Computed values

1. orthorhombic Au1 Ba3 Ga1 in Fmmm: DFT (r2SCAN) absorptive part of the interband relative permittivity at 0.5 eV 45, absorptive part of the interband relative permittivity at 0.75 eV 36, absorptive part of the interband relative permittivity at 1 eV 26, absorptive part of the interband relative permittivity at 1.25 eV 18, absorptive part of the interband relative permittivity at 1.5 eV 16, absorptive part of the interband relative permittivity at 2 eV 11
2. Sc2AgAu in Fm-3m: DFT (r2SCAN) absorptive part of the interband relative permittivity at 0.5 eV 75, absorptive part of the interband relative permittivity at 0.75 eV 21, absorptive part of the interband relative permittivity at 1 eV 8.9, absorptive part of the interband relative permittivity at 1.25 eV 5.9, absorptive part of the interband relative permittivity at 1.5 eV 6.9, absorptive part of the interband relative permittivity at 2 eV 4.9
3. tetragonal Cu2 Ga2 Hf1 in I4/mmm: DFT (r2SCAN) absorptive part of the interband relative permittivity at 3 eV 11, absorptive part of the interband relative permittivity at 5 eV 11
4. MAX-phase Hf2SnN: DFT (r2SCAN) absorptive part of the interband relative permittivity at 3 eV 15, absorptive part of the interband relative permittivity at 5 eV 9.4
5. tetragonal Al2 Cu5 Ga1 in I4/mmm: DFT (r2SCAN) absorptive part of the interband relative permittivity at 3 eV 16, absorptive part of the interband relative permittivity at 5 eV 6.4
6. orthorhombic Ir2 Mg1 Sr2 in Immm: DFT (r2SCAN) absorptive part of the interband relative permittivity at 3 eV 9.5, absorptive part of the interband relative permittivity at 5 eV 4.9
7. BaNiSi in Pnma: DFT (r2SCAN) absorptive part of the interband relative permittivity at 3 eV 7.8, absorptive part of the interband relative permittivity at 5 eV 5.2
8. Sb3Te in Pmm2: r²SCAN+rVV10 absorptive part of the interband relative permittivity at 0.5 eV 97, absorptive part of the interband relative permittivity at 0.75 eV 96, absorptive part of the interband relative permittivity at 1 eV 49, absorptive part of the interband relative permittivity at 1.25 eV 62, absorptive part of the interband relative permittivity at 1.5 eV 33, absorptive part of the interband relative permittivity at 2 eV 17
9. cubic Ir1 Nb6 Sb1 in Pm-3: DFT (r2SCAN) absorptive part of the interband relative permittivity at 0.5 eV 108, absorptive part of the interband relative permittivity at 0.75 eV 62, absorptive part of the interband relative permittivity at 1 eV 44, absorptive part of the interband relative permittivity at 1.25 eV 50, absorptive part of the interband relative permittivity at 1.5 eV 59, absorptive part of the interband relative permittivity at 2 eV 34
10. tetragonal La1 Ru1 Sc1 in P4/nmm: DFT (r2SCAN) absorptive part of the interband relative permittivity at 0.5 eV 41, absorptive part of the interband relative permittivity at 0.75 eV 42, absorptive part of the interband relative permittivity at 1 eV 25, absorptive part of the interband relative permittivity at 1.25 eV 16, absorptive part of the interband relative permittivity at 1.5 eV 22, absorptive part of the interband relative permittivity at 2 eV 25
11. orthorhombic Ga9 La3 Rh2 in Immm: DFT (r2SCAN) absorptive part of the interband relative permittivity at 3 eV 15, absorptive part of the interband relative permittivity at 5 eV 10
12. tetragonal Sn3 Sr2 in P4/mbm: DFT (r2SCAN) absorptive part of the interband relative permittivity at 3 eV 13, absorptive part of the interband relative permittivity at 5 eV 5.5
13. hexagonal Ga2 Ir3 La1 in P6/mmm: DFT (r2SCAN) absorptive part of the interband relative permittivity at 3 eV 9.8, absorptive part of the interband relative permittivity at 5 eV 6.4
14. tetragonal Al3 Cu1 La1 in I-4m2: DFT (r2SCAN) absorptive part of the interband relative permittivity at 0.5 eV 31, absorptive part of the interband relative permittivity at 0.75 eV 25, absorptive part of the interband relative permittivity at 1 eV 26, absorptive part of the interband relative permittivity at 1.25 eV 28, absorptive part of the interband relative permittivity at 1.5 eV 27, absorptive part of the interband relative permittivity at 2 eV 24
15. YW2Si2C in P4/mmm: DFT (r2SCAN) absorptive part of the interband relative permittivity at 0.5 eV 39, absorptive part of the interband relative permittivity at 0.75 eV 33, absorptive part of the interband relative permittivity at 1 eV 27, absorptive part of the interband relative permittivity at 1.25 eV 21, absorptive part of the interband relative permittivity at 1.5 eV 21, absorptive part of the interband relative permittivity at 2 eV 24
16. hexagonal Al3 Hf2 Pd1 in P6_3/mmc: DFT (r2SCAN) absorptive part of the interband relative permittivity at 0.5 eV 64, absorptive part of the interband relative permittivity at 0.75 eV 49, absorptive part of the interband relative permittivity at 1 eV 32, absorptive part of the interband relative permittivity at 1.25 eV 24, absorptive part of the interband relative permittivity at 1.5 eV 21, absorptive part of the interband relative permittivity at 2 eV 19
17. rhombohedral Hf1 Nb2 Zn6 in R-3m: DFT (r2SCAN) absorptive part of the interband relative permittivity at 0.5 eV 44, absorptive part of the interband relative permittivity at 0.75 eV 35, absorptive part of the interband relative permittivity at 1 eV 27, absorptive part of the interband relative permittivity at 1.25 eV 22, absorptive part of the interband relative permittivity at 1.5 eV 24, absorptive part of the interband relative permittivity at 2 eV 22
18. ZrNiAl2 in R-3m: DFT (r2SCAN) absorptive part of the interband relative permittivity at 0.5 eV 57, absorptive part of the interband relative permittivity at 0.75 eV 46, absorptive part of the interband relative permittivity at 1 eV 26, absorptive part of the interband relative permittivity at 1.25 eV 22, absorptive part of the interband relative permittivity at 1.5 eV 21, absorptive part of the interband relative permittivity at 2 eV 18
19. MnNiRuSi in F-43m: DFT (r2SCAN) absorptive part of the interband relative permittivity at 3 eV 14, absorptive part of the interband relative permittivity at 5 eV 10
20. monoclinic P2 Y1 in P2_1/c: DFT (r2SCAN) absorptive part of the interband relative permittivity at 3 eV 15, absorptive part of the interband relative permittivity at 5 eV 12
21. tetragonal Co2 Ti1 Zr1 in P4/mmm: DFT (r2SCAN) absorptive part of the interband relative permittivity at 3 eV 23, absorptive part of the interband relative permittivity at 5 eV 9.3
22. hexagonal Ba1 Cu1 Mg1 in P-62m: DFT (r2SCAN) absorptive part of the interband relative permittivity at 3 eV 6.8, absorptive part of the interband relative permittivity at 5 eV 2.5
23. monoclinic Au6 Ge2 Zn1 in C2/m: DFT (r2SCAN) absorptive part of the interband relative permittivity at 0.5 eV 78, absorptive part of the interband relative permittivity at 0.75 eV 60, absorptive part of the interband relative permittivity at 1 eV 50, absorptive part of the interband relative permittivity at 1.25 eV 36, absorptive part of the interband relative permittivity at 1.5 eV 32, absorptive part of the interband relative permittivity at 2 eV 21
24. hexagonal C1 Nb1 Sn1 Ti1 in P6_3mc: DFT (r2SCAN) absorptive part of the interband relative permittivity at 0.5 eV 35, absorptive part of the interband relative permittivity at 0.75 eV 52, absorptive part of the interband relative permittivity at 1 eV 35, absorptive part of the interband relative permittivity at 1.25 eV 20, absorptive part of the interband relative permittivity at 1.5 eV 17, absorptive part of the interband relative permittivity at 2 eV 14